{"compound": "MgHf3N4", "space_group": "Pm-3m", "method": "PBEsol", "bulk elastic modulus [GPa]": 266}
{"compound": "triclinic MgIn2Se2Te2", "space_group": "P1, #1", "method": "r2SCAN+D4", "ΔE_f [eV/atom]": -0.8}
{"compound": "orthorhombic LaAuTe2", "space_group": "Pnnm, #58", "method": "PBEsol", "ΔE_f [eV/atom]": -0.9}
{"compound": "trigonal MgLaAu2Zn2", "space_group": "P-3m1, #164", "method": "SevenNet-0 (machine-learned potential)", "minimum optical phonon frequency ω_min at the Γ point (imaginary modes negative) [1/cm]": 38.15}